HSE06 predicts that tetragonal AgPdY2 in No. 123 (biaxial ε_∥ = +2%, (110) plane) (remark: without LO-TO splitting) has a top zone-centre optical mode of 157 cm⁻¹.